compound  space group  case  method  remark  result
solid Fe(C6H8P)(C5H5) (C6H8P has SMILES PCc1cc[cH-]c1)  -  molecular crystal, space group P21/c, 4 formula units per primitive cell  r2SCAN-D4//rev-vdW-DF2  the same calculation in rev-vdW-DF2 missed its lab check on differences between like compounds  static energy of sublimation ΔE_sub, phonons and molecular vibrations excluded 86.7 kJ/mol; solid-to-gas enthalpy change at 298 K 81.8 kJ/mol; change in D4 dispersion energy on sublimation (static, gas minus crystal) 54.6 kJ/mol
clean Ru(0001)  -  gain peak (mostly the C-H stretch of CH bonded to two C and Ru) in the infrared difference spectrum (after less before, reacting groups only, field normal to the surface, 20 cm-1 line width) of the step Cu(acac)2 → Cu(acac)* + acac*, cell area 1.0 nm²  r2SCAN+rVV10  such values missed their lab check in r2SCAN+rVV10; the product may have lower forms  harmonic frequency 3150 1/cm
GaAlSb2  P-4m2  Rh on Al's site, an ordered alloy  DD-RSH-CAM  a charge may not be stable  lowest stable charge state -2 e
the product complex of the gas-phase ligand exchange Ni(CH2CHCH2)Cp + SiH2I2 → NiCpI + SiH2ICH2CHCH2  -  singlet  ωB97M-V//ωB97X-D3(BJ)  not checked against measurements  enthalpy minus the summed enthalpies of the isolated reactants, all at 298 K -68.5 kJ/mol
amorphous InGaO_x (In/Ga = 1/1)  -  In atom (bonded to 5 O; 3.61 Å from the defect) at interstitial H (charge +1; as a hydroxyl; nearest metals In at 2.7 Å, In at 2.7 Å, In at 2.8 Å, Ga at 3.0 Å and Ga at 3.4 Å)  r²SCAN  not checked against measurements; a learned potential made the glass; without the cell's charged background, about 0.2 eV higher per unit of positive charge; with the core hole its sign may differ  initial-state In 1s core-level shift (CLS) from the mean In binding energy in the defect-free film 0.46 eV; In 1s binding energy shift in the initial-state approximation, relative to the same atom without the defect 0.09 eV
aluminum (100) surface, bare before adsorption, with 12.6 × 10¹⁴ I atoms/cm² adsorbed  -  reaction HI(g) → I(surface) + 1/2 H2(g), 1.27 nm² surface cell  RPBE//r2SCAN+rVV10  r2SCAN+rVV10 missed its lab check; a lower structure may exist; a rebuilt layer, which a real surface needn't reach  integral reaction energy at this coverage, averaged from zero coverage -0.71 eV
neutral complex [Ba(C2H4NO2)(OH)(H2O)6] in water  -  distorted dodecahedral, singlet, ligand bound by 1 carboxyl O; ligand, in any protonation state: glycinate  ωB97M-V/SMD//B3LYP-D4 with no outer waters  -  energy of the highest occupied molecular orbital -9.721 eV; energy of the lowest unoccupied molecular orbital (which may be diffuse) 0.374 eV; continuum-model energy of solvation -210.6 kJ/mol; total dipole μ_tot 17.16 D
OsAl  Pm-3m  Zn diffusion via vacancies, at an Al lattice site with a paired Al vacancy, rich limits bounded by the pure elements or by spontaneously forming vacancies, no competing compounds included  PBEsol on r2SCAN geometries  the same calculation in r2SCAN missed its lab check; an upper bound; diffusion in real samples may be far faster  activation energy of diffusion with equilibrium vacancies, Os-rich 5.96 eV; activation energy of diffusion with equilibrium vacancies, Al-rich 6.67 eV
HfSiO4  I41/amd  Al on Si's site next to P on Si's site, charge +1, spin 1/2, about Cs symmetry, nucleus: Hf with 8 O at 2.10 to 2.33 Å, 2.33 Å from the atom with the most spin  DD-PBE0 on HSE06 geometries  -  Voronoi spin population of the atom -0.009 electrons
surface reaction Al(C2H5)3(ads) + RuCl4(ads) → Al(C2H5)3Cl(ads) + RuCl3(ads) on Al/Ru-terminated RuAl(110)  -  -  optB88-vdW//rev-vdW-DF2  the same calculation in rev-vdW-DF2 missed its lab check; close to its periodic image, so may depend on the cell's size; the path's real top is probably higher; only an estimate, as no saddle converged; further bonds break past the saddle  Ea relative to separately adsorbed reactants 1.80 eV
IrAl  Pm-3m  Li diffusion via vacancies, Al-site substitutional–vacancy pair, vacancy also on the Al site  RPBE on r2SCAN geometries  not checked against measurements; an upper bound; activation energies built on it missed their lab check  3D migration barrier 2.34 eV; peak energy of the highest impurity–vacancy exchange step, measured from the most strongly bound impurity–vacancy pair 2.00 eV
clean Co(0001)  -  C atom (in C2H6In; bonded to 3 H and In; one of 2 alike) of the adsorbed product of the step InMe3 → InMe2* + Me*, adsorbed at an areal density of 1.19/nm²  RPBE ΔSCF on r2SCAN+rVV10 geometries  not checked against measurements; the product may have lower forms  chemical shift ΔEb of the C 1s core level, vacuum-referenced by adding the adsorbate-free surface's work function, relative to C bound to 3 H and In in an isolated In(CH3)3 molecule -1.51 eV
polar Pca2₁ phase of HfO2 with 6.25 cat.% Y and 6.25 cat.% Nb  -  biaxially strained (-2%) (001) film, single Hf28Y2Nb2O64 SQS, coherent polarization reversal, O-crossing path through Pbcm (cation planes traversed)  GGA-PBEsol  not checked against measurements  switching barrier Eb 137.8 meV per formula unit; energy difference between the reversed and initial states at fixed dopant positions 0.7 meV per formula unit; switched charge density along c divided by two (Ps) 66.5 μC cm⁻²
SiH3Cl adsorbed on the Si-terminated (111) face of CoSi2 after preadsorption of 3.6 CO species per nm²  -  surface cell area 1.12 nm²  rev-vdW-DF2  this method missed its lab check on clean surfaces  ΔE_ads (negative for stable adsorption) -0.39 eV; shift in adsorption energy vs. the clean surface (positive if weaker) -0.10 eV
monoclinic (P21/c) HfO2 with Ba on 6.25% of the cation sites and compensating vacancies on 3.12% of the O sites  -  clamped to the polar phase's (111) plane at -2% biaxial strain, in its own lowest orientation, one quasi-random Hf30Ba2O62 cell  r2SCAN+rVV10  not checked against measurements; the monoclinic phase is strongly distorted  one third of the trace of the static dielectric tensor at fixed strain 20.3; εr,⊥ (static, clamped), long axis ~55° and twofold axis ~55° to the film's normal, normal within its acute angle 19.9; average ion-clamped dielectric constant ε∞ 4.53; smallest principal static relative permittivity, strain-clamped 15.6; middle principal static relative permittivity at fixed strain 19.9; maximum principal value of the clamped static dielectric tensor (constant strain) 25.5
reactant complex of the gas-phase abstraction Ru(CH2CHCHCH2)(PhEt) + NH2 → Ru(cyclo[C(CH2CH2)CHCHCHCHCH])(CH2CHCHCH2) + NH3  -  doublet; PhEt: ethylbenzene  r2SCAN-D4//ωB97X-D3(BJ)  not checked against measurements  enthalpy minus the summed enthalpies of the isolated reactants, all at 298 K -15.2 kJ/mol
vapor-phase ligand metathesis of YCl3 with SiH2I2 giving YCl2I and SiH2ClI  -  -  transition-state theory with Eckart tunneling on ωB97M-V//ωB97X-D3(BJ)  not checked against measurements  base-10 logarithm of the high-pressure-limit probability of reaction per collision at 100 °C -7.3; base-10 logarithm of the high-pressure-limit probability of reaction per collision at 200 °C -6.9; base-10 logarithm of the high-pressure-limit probability of reaction per collision at 300 °C -6.7; base-10 logarithm of the high-pressure-limit probability of reaction per collision at 400 °C -6.5
amorphous SiO2 surface with 4.1 OH groups per nm²  -  band of the Si-O stretch of OH bonded to Si (the lower in wavenumber of 2 such; one mode per cell) at the reacting site before the step O-H* + O-SiCl3* → (O)2SiCl2* + HCl (earlier: SiCl4 binds at O-H and loses Cl as HCl), cell area 1.5 nm²  r2SCAN+rVV10  such values missed their lab check in r2SCAN+rVV10; one small patch, and a learned potential made the glass  harmonic frequency 936 1/cm; harmonic vibrational frequency upon H-to-D isotopic substitution 927 1/cm
reactant complex of the gas-phase ligand exchange MoOCl3 + Al(N(CH3)2)3 → MoO(N(CH3)2)Cl2 + Al(N(CH3)2)2Cl  -  multiplicity = 2  r2SCAN-D4//ωB97X-D3(BJ)  not checked against measurements  enthalpy minus the summed enthalpies of the isolated reactants, all at 298 K -177.6 kJ/mol
ordered In0.75Al0.25As  P-43m  substitutional Pb impurity at the In site, atomically ordered alloy  r2SCAN+rVV10 with HSE06 band edges  this method missed its lab check  maximum stable charge state, q_max 1 e; lowest stable charge state 0.00 e
the gas-phase protolysis WBr3Cl2 + HCl → WBr2Cl3 + HBr  -  -  ωB97X-D3(BJ)  -  ΔrS(298 K, 1 bar) -3.6 J/(mol K); zero-point energy correction to the reaction enthalpy -0.6 kJ/mol
solid Hf(C12H24N3)2Cl2 (C12H24N3 has SMILES CC(C)N=C([N-]C(C)C)N1CCCCC1)  -  molecular crystal, space group P-1, 2 formula units per primitive cell, hypothetical packing copied from the Ti analogue  r2SCAN-D4//rev-vdW-DF2  the same calculation in rev-vdW-DF2 missed its lab check on differences between like compounds  static energy of sublimation ΔE_sub, phonons and molecular vibrations excluded 155.8 kJ/mol; ΔH_sub(298 K) estimated as ΔE_static − 2RT 150.8 kJ/mol; change in D4 dispersion energy on sublimation (static, gas minus crystal) 100.2 kJ/mol
adsorbate-free Ge(100) with buckled Ge-Ge dimers in a p(2×2) arrangement  -  Pt atom (bonded to 4 C, and to 2 Ge of the surface) of intact adsorbed Pt(MeCp)Me3, adsorbed at an areal density of 0.78/nm²  r2SCAN ΔSCF on r2SCAN+rVV10 geometries  its lab check passed, but had no case like this; partly dissociated, with a bond stretched by over 18%; its calibration, in a metal, may not carry over; at best metastable, as a reacted form is lower; less sure for a transition metal in a compound  Pt 4f7/2 core ionization energy (relative to the vacuum level of the surface with no adsorbate, calibrated using one experimental peak) 77.73 eV
H3O⁺-promoted hydrolysis in water of the Ti-O bond in Ti(OSiH3)2(OH)-OSiH3, a cluster model of titanium silicate  -  reactants plus 3 explicit H2O, etchant conc. 1 M, hydrolysis route  ωB97M-V/SMD//B3LYP-D4  this method missed its lab check; the change with temperature is unreliable; the metal has fewer neighbors than in many solids, so may react far more easily than its film; the metal may hold too few waters; ωB97M-V's barriers on metals are below measured ones; forms with a further bridge, which can be much lower, were left out  largest free energy barrier at 80 °C measured from the reactants or any preceding minimum 63.6 kJ/mol; log10 of the Eyring rate constant per bond (s⁻¹) at 80 °C and 1 M etchant 3.5; largest free energy barrier at 160 °C measured from the reactants or any preceding minimum 82.1 kJ/mol; log10 of the Eyring rate constant per bond (s⁻¹) at 160 °C and 1 M etchant 3.1
layered hexagonal (held flat) AlN with Mg on 12.5% of the cation sites and Zr on 12.5% of the cation sites, with the dopants filling whole columns along c  -  no external stress, supercell composition Al36Mg6Zr6N48  HSE06 on r2SCAN+rVV10 geometries  not checked against measurements  total energy relative to the wurtzite structure 149.5 meV per formula unit
ZnSe:Li (F-43m, N_Li = 6.9×10²⁰ cm⁻³, 3.12% of Zn sites)  -  periodic dopants in the neutral charge state, lattice vectors of the r2SCAN-relaxed undoped host, spin-orbit effects omitted  HSE06 on r2SCAN geometries  this method missed its lab check  calculated bandgap shift upon doping, measured between the host-like band edges 0.035 eV
Ga dangling bond (backed by two As and one O) with an added Cl near the Al2O3/cation-terminated In0.5Ga0.5As(001) interface  -  interface 2: In0.5Ga0.5As(001)/Al2O3, lower In0.5Ga0.5As face, cation termination, 0.3 Å into In0.5Ga0.5As  HISS  one site in one model; the site was built around H, so may be tight; a lower structure may be missing; the passivant also bonds to other atoms; not checked against measurements  binding energy of Cl relative to a free Cl atom (positive if bound), charge state 0 before and after binding 4.00 eV; E_bind(Cl) (relative to the isolated atom, εF at the VBM of In0.5Ga0.5As, positive if exothermic) 2.61 eV; energy gain on capture of a neutral Cl atom from vacuum (Fermi level at the centre of the In0.5Ga0.5As gap, positive if exothermic) 3.03 eV; binding energy with respect to free atomic chlorine for a Fermi level at the In0.5Ga0.5As conduction-band edge (positive means favourable) 3.45 eV
amorphous InZnO_x (In/Zn = 5/1)  -  In atom (bonded to 6 O at 2.16 to 2.27 Å), quenched structure 3, no defects  r²SCAN  such values missed their lab check, which had only other elements; a learned potential made the glass  quadrupole coupling constant C_Q of ¹¹⁵In 118 MHz; η (EFG) 0.64
amorphous InZnO_x (In/Zn = 1/5)  -  Zn atom (bonded to 3 O and 1 H; to 4 O without the defect; 2.09 Å from the defect) at an O vacancy holding one H (charge +1; as H on metal; the missing O was bonded to 4 Zn; nearest metals Zn at 1.9 Å, Zn at 2.0 Å, Zn at 2.1 Å, Zn at 2.1 Å and Zn at 3.5 Å)  r²SCAN  not checked against measurements; a learned potential made the glass; without the cell's charged background, about 0.2 eV higher per unit of positive charge; with the core hole its sign may differ  initial-state Zn 1s core-level shift (CLS) from the mean Zn binding energy in the defect-free film 0.96 eV; Zn 1s binding energy shift in the initial-state approximation, relative to the same atom without the defect 0.86 eV
aqueous cleavage of the Si-Ge bond of SiH-Ge at a corner of a ten-atom cage cut from silicon and capped with H, as on a (111) face, with Si elsewhere (a cluster model of SiGe) by water  -  extra explicit H2O: 3, medium: pure water, mechanism: associative  ωB97M-V/SMD//B3LYP-D4  this method missed its lab check; no saddle was found, so a constrained structure stands in for it  ΔG(isolated reactants → transition state 2) for cleavage of the Si–Ge bond at 25 °C 115.8 kJ/mol
monoclinic zirconium(IV) oxide  -  substitutional Ca impurity at the Zr site next to a substitutional Cl impurity at the O site, charge -2, spin 1/2, on the O site with 3 Zr at a mean 2.09 Å, about C1 symmetry, nucleus: Zr with 7 O at 2.07 to 2.29 Å, 3.11 Å from the atom with the most spin  r2SCAN on HSE06 geometries  hardly checked against measurements for such a metal; the orbital term is left out, and may be large; the isotropic part lacks core polarization; in a test radical the isotropic part was over 25% off the all-electron value  Zr-91 spin-dipolar hyperfine constant A_dip (A∥ = A_iso + 2A_dip) -7.05 MHz
NiAl(110) slab, initially bare, with O surface coverage of 8.7 atoms per square nanometre  -  removal of one surface atom as NiO(g), 0.92 nm² surface cell  rev-vdW-DF2//r2SCAN+rVV10  not checked against measurements; a rebuilt layer, which a real surface needn't reach; an upper bound  removal energy of the most easily removed site found, with surface species providing any ligands 8.72 eV